Calculated properties

Q: What does r²SCAN ΔSCF on r²SCAN+rVV10 geometries give for a C atom (bonded to 2 H, O and C; one of 2 alike) of gaseous diethyl ether (Et2O) (isolated molecule)?
A: The vacuum-referenced C 1s core-level binding energy calibrated against one experimental peak is 291.99 eV, the C 1s binding energy shift relative to C bonded to 4 H in gas-phase CH4 is 1.15 eV, the C 1s BE shift, initial-state part (reference: C bonded to 4 H in gas-phase CH4) is 1.77 eV and the C 1s final-state shift (screening part only) vs. C bonded to 4 H in CH4(g) is -0.62 eV.